Task: estimate the PBEsol result for monoclinic rubidium sodium niobium oxide RbNaNb2O6 (Pm) (remark: doubtful: it relaxed to a cell whose proportions differ from the given one's by over 8%).
Answer: average electron effective mass 0.41 m0

Task: estimate the BEEF-vdW result for tetragonal cesium barium chloride CsBaCl3 (P4/mbm) (remark: doubtful).
Answer: hole conductivity effective mass (directional harmonic mean) 2.594 m0

Task: estimate the r2SCAN+D3(BJ) result for trigonal InSbSSe2 (P3m1).
Answer: average electron effective mass 0.18 m0

Q: What does WC give for CaZnSi2N4 (I-4)?
A: The average electron effective mass is 0.33 m0.

Task: estimate the rVV10 result for trigonal W4Se5Te3 (P3m1) (ε = +3% along [1-100], all other strain components zero) (remark: without LO-TO splitting).
Answer: ω_max(Γ) 274 cm-1

Task: estimate the PET-OMat-S (machine-learned potential) result for rhombohedral intermetallic V3Mo3Ni2 (R32).
Answer: average volume per atom 14 Å3/atom

Task: estimate the WC result for tetragonal strontium palladium phosphide SrPd2P4 (I4/mmm).
Answer: average DOS within approximately ±0.2 eV of the Fermi level 0.184 states/eV per atom

Task: estimate the MN15-L result for trigonal lithium silicide LiSi (P3m1).
Answer: average DOS within approximately ±0.2 eV of the Fermi level 0.054 states/eV per atom